{"compound": "monoclinic Sc2TaNbO8", "space_group": "Cm", "method": "PBE", "Ta–neighbour distance averaged over the 6 closest atoms [Å]": 2.008, "Nb–neighbour distance averaged over the 6 closest atoms [Å]": 2.008}
{"compound": "cubic Cu3Ni", "space_group": "Pm-3m", "system": "(111) surface plane, film thickness 8.2 Å", "method": "AM05", "WF [eV]": 4.8}
{"compound": "Co2HfSi2", "space_group": "I4/mmm", "system": "(100) surface, 3.7 Å film", "method": "MACE-MPA-0 (machine-learned potential)", "surface energy σ [J/m²]": 2.4}
{"compound": "tetragonal gold", "space_group": "I4/mmm", "system": "(001) surface plane, film thickness 10.1 Å", "experiment": "Au (fcc, Fm-3m): mean surface energy 1.4 J/m² (solid surface tension)", "method": "PBE", "remark": "doubtful: it includes the strain energy of another functional's geometry", "surface energy σ [J/m²]": 0.9}
{"compound": "trigonal ordered Cd0.25Zn0.75O", "space_group": "P3m1", "system": "Cu atom occupying a Zn lattice site (site 2 of 3), substituted fraction x = 1/12", "method": "RPBE", "total spin moment m_s of the cell [μB]": 1, "highest spin moment of any atom [μB]": 0.544}
{"compound": "cubic Si3C5", "space_group": "P-43m", "system": "N atom occupying a Si lattice site, substituted fraction x = 1/12", "method": "revTPSS", "remark": "doubtful", "total spin moment m_s of the cell [μB]": 0.002, "highest spin moment of any atom [μB]": 0.000}
{"compound": "rhombohedral cobalt metastannate", "space_group": "R32", "method": "SevenNet-l3i5 (machine-learned potential)", "Hill-averaged shear modulus G_H [GPa]": 44.45, "polycrystalline Young's modulus (Hill) [GPa]": 121.0, "single-crystal elastic constant C11 [GPa]": 219.4, "single-crystal elastic constant C12 [GPa]": 129.6, "single-crystal elastic constant C13 [GPa]": 105.7, "single-crystal elastic constant C33 [GPa]": 198.1}
{"compound": "AgCu2Sn", "space_group": "P21/m", "system": "(010) surface, 9.0 Å film", "method": "LDA", "remark": "doubtful: it includes the strain energy of another functional's geometry", "surface energy σ [J/m²]": 1.1}
{"compound": "trigonal HgZnSSe", "space_group": "P3m1", "method": "PBE", "lattice parameter a [Å]": 4.135, "lattice parameter c [Å]": 6.793, "density ρ [g/cm³]": 6.222, "mean nearest-neighbor separation [Å]": 2.448, "S–neighbour distance averaged over the 4 closest atoms [Å]": 2.521}
{"compound": "In5P3As2", "space_group": "I-4m2", "system": "(100) surface, 8.4 Å film", "method": "SevenNet-0 (machine-learned potential)", "surface energy σ [J/m²]": 0.5}
{"compound": "Al4P3As", "space_group": "Amm2", "method": "MACE-MPA-0 (machine-learned potential)", "cell volume per atom [Å³/atom]": 21}
{"compound": "rhombohedral InGa2AlO6", "space_group": "R3", "method": "MACE-MPA-0 (machine-learned potential)", "Hill-averaged shear modulus G_H [GPa]": 84.91, "polycrystalline Young's modulus (Hill) [GPa]": 220.7, "single-crystal elastic constant C11 [GPa]": 334.8, "single-crystal elastic constant C12 [GPa]": 148.6, "single-crystal elastic constant C13 [GPa]": 103.7, "single-crystal elastic constant C33 [GPa]": 284.6}